Computed values

H abstraction from adsorbed cyclo[CH2CH2CH2CH2CH2CH2] giving adsorbed cyclo[CH2CH2CH2CH2CH2CH] and adsorbed H on Si-terminated C54-TiSi2(111) by r2SCAN+rVV10//rev-vdW-DF2 (remark: the same calculation in rev-vdW-DF2 missed its lab check) → forward barrier E_a,fwd, referenced to the adsorbed reactant 1.50 eV, saddle-point energy with respect to the gaseous reactant 1.08 eV
Mo(NH2)Cl5*-to-Mo(HCl)(NH)Cl4* conversion on Mo/N-terminated beta-Mo2N(001) by rev-vdW-DF2 (remark: this method missed its lab check; only an estimate, as no saddle converged; further bonds break past the saddle) → forward barrier E_a,fwd, referenced to the adsorbed reactant 1.15 eV